Compound  Method  Ti-C distance (new bond in the first product) [Å]  Ti-C Mayer bond order (new bond in the first product)  Hirshfeld charge on the Ti in the first product [e]  Al-Br distance (new bond in the second product) [Å]  Al-Br Mayer bond order (new bond in the second product)  Hirshfeld charge on the Al in the second product [e]
bimolecular gas-phase exchange Ti(CH<sub>3</sub>)<sub>3</sub>Br + Al(CH<sub>3</sub>)<sub>3</sub> → Ti(CH<sub>3</sub>)<sub>4</sub> + Al(CH<sub>3</sub>)<sub>2</sub>Br  ωB97X-D3(BJ)  2.06  1.09  0.56  2.27  1.12  0.55